Calculated properties

At the HSE06 level, a neutral O interstitial in Pb7SnS6Se2 (P-1) (32-atom cell) shows a maximum atomic displacement in the host lattice of 0.504 Å.